| compound | system | theory | remark | filled Kohn-Sham defect level relative to the conduction band minimum (charge 0) [eV] |
|---|---|---|---|---|
| oxygen vacancy in amorphous In–Al–Zn–O (In:Al:Zn = 3:1:2) | averaged over sites | DD-PBE0 | a learned potential made the glass; leaves out levels buried in the valence band, so may be too shallow; some of its traps are shallow in r2SCAN, and may ionise in a larger cell | -2.04 |